Formula & Space group & Case & Theory & Remark & Result \\
\hline
KPbFeOF6 & P21/m & - & r2SCAN+U & - & volume per atom 16.1 A^3/atom \\
BaAuO2 & P63/mmc & 197Au Mössbauer spectrum & r²SCAN & - & Mössbauer quadrupole splitting of gold -5.84 mm/s; principal EFG component V$_{zz}$ at the Au site -55.1 ×10²¹ V/m²; Au-site field-gradient asymmetry parameter 0.00 \\
Ti5Zn2Sn & I4/mmm & - & r²SCAN & - & θ$_{CW}$ 35 K \\
Ba$_{5}$InZn$_{2}$ & I4/mcm & - & r²SCAN & - & principal EFG component V$_{zz}$ at the Zn site 1.70 ×10²¹ V/m²; Zn-site field-gradient asymmetry parameter 0.32; magnitude of the Zn quadrupole coupling constant 5.02 MHz; highest zero-field quadrupole resonance frequency of the Zn nuclei 1.48 MHz; principal EFG component V$_{zz}$ at the In site -2.95 ×10²¹ V/m²; In-site field-gradient asymmetry parameter 0.19 \\
CsPuAu2Sb2 & P-3m1 & - & r2SCAN+rVV10 & - & mean net atomic charge of Cs from Bader analysis 0.73 e; mean net atomic charge of Pu from Bader analysis 1.57 e; mean net atomic charge of Au from Bader analysis -0.83 e; mean net atomic charge of Sb from Bader analysis -0.32 e \\
Co$_{3}$SnTi$_{2}$ & P$\bar{3}$m1 & - & r2SCAN+SOC & - & magnetic anisotropy constant K 0.0095 MJ/m³; E$_{MAE}$ 0.0016 meV per magnetic atom; μ₀H_a 0.057 T; hardness parameter κ 0.26; theoretical maximum energy product 17 kJ/m³ \\
Ca12Al14O33 & I-4 & holes & HSE06+SOC & The holes are so heavy that they may hop rather than move in bands, which the calculation assumes & Seebeck coefficient at room temperature and a carrier concentration of 1e+21 cm⁻³ 112 μV K⁻¹ \\
WO(P2O7) & C2/m & Nb on W's site, in the growth that favours it most & r2SCAN+rVV10 with HSE06 band edges & further charges may be stable & E$_{f}$(q = 0, E$_{F}$ = E$_{VBM}$) 1.62 eV; E$_{f}$(q = -1, E$_{F}$ = E$_{VBM}$) 3.26 eV \\
AuCuNiZn & Pmmm & - & r²SCAN & - & principal EFG component V$_{zz}$ at the Au site 14.4 ×10²¹ V/m²; Au-site field-gradient asymmetry parameter 0.71; magnitude of the Au quadrupole coupling constant 191 MHz; highest zero-field quadrupole resonance frequency of the Au nuclei 103 MHz \\
C$_{3}$Hf$_{4}$N & Pm$\bar{3}$m & - & r²SCAN & - & lowest plasmon energy ħω_pl 21.80 eV \\
HfZrO4 & P21 & Zr vacancy & r2SCAN with HSE06 band edges & - & emission FWHM at room temperature for electron capture in charge state -3 0.77 eV \\
Au$_{2}$BiMg & P4/mmm & - & r²SCAN & - & principal EFG component V$_{zz}$ at the Au site -13.6 ×10²¹ V/m²; Au-site field-gradient asymmetry parameter 0.00 \\